Calculated properties

compound	symmetry	case	functional	remark	energy relative to the R32 ordering with 71% unlike pairs [meV/atom]
YGaO$_3$	#155	R32 ordering, 57% unlike pairs	PBE0	doubtful: it includes the strain energy of another functional's geometry	1.183